First-principles data

According to B3LYP-D4/C-PCM with no outer waters, [CrOF4(OH)]⁻ dissolved in water (octahedral structure, 2S + 1 = 1) has a shortest Cr–F bond length of 1.814 Å, a longest Cr–F bond distance of 1.961 Å, a Cr–O(oxo) bond distance of 1.548 Å and a length of the Cr–O(H) bond of 1.766 Å.